formula  symmetry  case  functional  remark  formation energy E_f [eV]
monoclinic Al9MoNbTa  Cm  neutral vacancy on the Al sublattice (next to 8 Al, 1 Mo and 3 Nb), 36-atom supercell, elemental reference states  DFT-PBEsol  -  1.82
rhombohedral GaPtMg2O6  R3  neutral vacancy on the Mg sublattice (site 1 of 2), 40-atom supercell, elemental reference states  DFT-r2SCAN  -  8.47
In5Ga3Se4S4  P1  neutral Se vacancy (site 4 of 4), 32-atom cell, from the pure elements  r2SCAN+D3(BJ)-ATM  -  2.31
monoclinic BaH2Cu3V2O10  C2/m  neutral vacancy on the Cu sublattice (2-fold site), 36-atom supercell, elemental reference states  DFT-PBEsol  not the ground state; doubtful  1.54
rhombohedral PtLa2Ba  R-3m  neutral H interstitial, 28-atom supercell, elemental reference states  r2SCAN+D3(BJ)-ATM  -  -0.97
trigonal ZnMg5O6  P-3m1  neutral vacancy on the O sublattice (site 1 of 3), 48-atom supercell, elemental reference states  DFT-PBEsol  -  6.77
rhombohedral Zn6CdTe7  R3m  neutral vacancy on the Te sublattice (site 5 of 7), 42-atom supercell, elemental reference states  DFT-PBEsol  -  3.03
orthorhombic AlTi3C  Cmcm  neutral vacancy on the Al sublattice, 30-atom supercell, elemental reference states  DFT (LDA)  doubtful: it includes the strain energy of another functional's geometry  3.21
trigonal AlMnTlF6  P312  neutral H interstitial, 27-atom supercell, elemental reference states  DFT-r2SCAN  -  1.70
ZrCu3  C2/m  neutral B interstitial, 36-atom cell, Cu-rich  SevenNet-0 (machine-learned potential)  -  0.18
hexagonal Ni7Nb  P-6m2  neutral vacancy on the Ni sublattice (site 3 of 3), niobium-rich, 24 atoms/cell  r2SCAN+SOC  doubtful: it includes the strain energy of another functional's geometry  1.43
monoclinic ZnCdMg4Se6  P2/m  neutral Cu interstitial, 48-atom supercell, elemental reference states  PET-OMAD-S+D3(BJ) (machine-learned potential)  -  0.60
ScGa2AlN4  Amm2  neutral Ga-on-Al antisite, 32-atom cell, from the pure elements  DFT-r2SCAN  -  1.81
SrAg3Al2  Cmcm  neutral N interstitial, 24-atom cell, from the pure elements  DFT-PBEsol  -  -0.39
trigonal Sn3Ti2S6Se4  P3m1  neutral vacancy on the S sublattice (site 2 of 6), 45-atom supercell, elemental reference states  rVV10  -  2.00
orthorhombic PdPt3Ca2Si4  C222  neutral Pt interstitial, 30-atom supercell, elemental reference states  DFT-HSE06  doubtful: it includes the strain energy of another functional's geometry  0.77
cubic TlNaFr2Cl6  Fm-3m  neutral Na-on-Tl antisite defect, 40-atom supercell, elemental reference states  DFT-r2SCAN  doubtful: the cell's symmetry or starting geometry may have kept it from a lower structure  1.84
trigonal La2GeBr2  P-3m1  neutral Br-on-La antisite defect, 35-atom supercell, elemental reference states  rev-vdW-DF2  doubtful: it includes the strain energy of another functional's geometry  2.66
In8PAs6Sb  Fmm2  neutral In vacancy (next to 4 As), 32-atom cell, from the pure elements  DFT-PBEsol  doubtful  3.04
K5AuO2Te  P4/mmm  neutral Te-on-Au antisite, 36-atom cell, from the pure elements  DFT-HSE06  doubtful: it includes the strain energy of another functional's geometry  0.35
Pb2HfRuO6  I4/m  neutral Pb vacancy, 30-atom cell, from the pure elements  DFT-PBEsol  -  1.64
monoclinic Bi2Ag2RbCs3  Pm  neutral vacancy on the Bi sublattice (site 2 of 2), 32-atom supercell, elemental reference states  PET-OMat-S (machine-learned potential)  -  1.93
InGa3N2As2  Cmm2  neutral Ga vacancy (site 2 of 2), 32-atom cell, from the pure elements  DFT-r2SCAN  -  1.04
orthorhombic Sn3Lu5O  Fmmm  neutral vacancy on the Lu sublattice (site 1 of 3), 36-atom supercell, elemental reference states  DFT-PBEsol  -  1.97